DFT results

When Pb(Cu) in Cu3Sn (space group P6_3/mmc, #194) (1/18 substitution) is calculated with SevenNet-l3i5 (machine-learned potential), the ΔE_sub is 1.38 eV.
When Pb2Ta15O32 (space group R-3) is calculated with HSE06, the calculated energy band gap is 0.00 eV.
We ran SCAN0 on TlIn3ZrTe4 (space group P-1, #2) and found that its calculated energy band gap is 1.17 eV.
When Cd4Hg4Se2TeS5 (space group Cm, #8) is calculated with r2SCAN, the density ρ is 6.349 g/cc, the mean NN distance is 2.592 Å, the cell parameter a is 28.93 Å, the unit-cell edge length b is 4.289 Å, the c-axis length is 7.400 Å and the lattice angle β of the conventional cell is 104.8 degrees.
We ran PBEsol on the (010) surface of Ni2Zr3Ge4 (space group C2/m) (6.0 Å film) and found that its D(E) averaged from about 0.2 eV below to about 0.2 eV above E_F is 0.694 states/eV per atom.
When V(W)^{0} (next to 4 S and 2 Se) in NbW4S8Se2 (space group Cm, #8) (30-atom simulation cell) is calculated with rVV10, the D(E) averaged from about 0.4 eV below to about 0.4 eV above E_F is 0.390 states/eV per atom.
When H4NCl (space group P-43m, #215) is calculated with SevenNet-l3i5 (machine-learned potential), the atomic volume is 9.7 Å^3/atom.
When a GaAl4P4As(010) slab (space group Cm, #8) (3.9 Å slab) is calculated with r2SCAN, the conduction band minimum below the vacuum level is 3.64 eV.